DFT results

[LDA] AlPd5Ni4Ti2 (100) surface (P4/mmm), non-spin-polarized: surface energy γ = 2.53 J m-2